Simulation summary

According to r²SCAN+rVV10, La12Co5Ru in C2/m has a V/N of 30 Å^3/atom.
At the DFT (r2SCAN) level, VAgF₆ in C2/m shows a V/N of 14 Å^3/atom.
According to r²SCAN+rVV10, NpSe₄Cl₆ in P1̄ has a V/N of 29 Å^3/atom.
At the DFT (r2SCAN) level, SrYAg in I4mm shows a V/N of 32 Å^3/atom.
At the DFT (r2SCAN) level, AuAg₅Sc₆ in Cmmm shows a V/N of 20 Å^3/atom.
At the DFT (r2SCAN) level, SnZnNi₆ in P6̄m2 shows a V/N of 12 Å^3/atom.
According to r²SCAN+U, MgMnFeO4 in P4122 has a V/N of 11 Å^3/atom.
According to DFT (r2SCAN), Mg2Co3CrS8 in R-3m has a V/N of 17 Å^3/atom.
At the r²SCAN+rVV10 level, C₁₀H₁₀CdCl₂N₂S₂ in C2/c shows a V/N of 12 Å^3/atom.
According to r²SCAN+U, FeMn₃Ca₂Sr₂O₁₂ in Pm has a V/N of 11 Å^3/atom.
According to DFT (r2SCAN), IrMgY in P6̄2m has a V/N of 20 Å^3/atom.
At the DFT (r2SCAN) level, Co₉Hf₂Sc in R3̄m shows a V/N of 13 Å^3/atom.
According to DFT (r2SCAN), Zn₃Ca₅ in I4/mcm has a V/N of 29 Å^3/atom.
According to DFT (r2SCAN), Tb₅S₇ in C2/m has a V/N of 23 Å^3/atom.
According to r²SCAN+rVV10, MgB₂F₈ in C2/m has a V/N of 11 Å^3/atom.
According to DFT (r2SCAN), Al₃Sm₂Ge₄ in Cmce has a V/N of 20 Å^3/atom.